DFT results

compound & symmetry & method & result \\
\hline
CoGe$_2$ & Cmce, #64 & r2SCAN & mean vibrational wavenumber of the Co sublattice 205 cm⁻¹; mean vibrational wavenumber of the Ge sublattice 170 cm⁻¹ \\
La$_3$V$_2$N$_6$ & I4/mmm, #139 & r2SCAN & mean vibrational wavenumber of the La sublattice 133 cm⁻¹; mean vibrational wavenumber of the V sublattice 303 cm⁻¹; mean vibrational wavenumber of the N sublattice 431 cm⁻¹ \\
wurtzite MgSe & P63mc & r2SCAN+rVV10 & mean vibrational wavenumber of the Mg sublattice 250 cm⁻¹; mean vibrational wavenumber of the Se sublattice 135 cm⁻¹ \\
Ba2ZnIrO6 & Fm-3m & r2SCAN & mean vibrational wavenumber of the Ba sublattice 110 cm⁻¹; mean vibrational wavenumber of the Zn sublattice 156 cm⁻¹; mean vibrational wavenumber of the Ir sublattice 201 cm⁻¹; mean vibrational wavenumber of the O sublattice 382 cm⁻¹ \\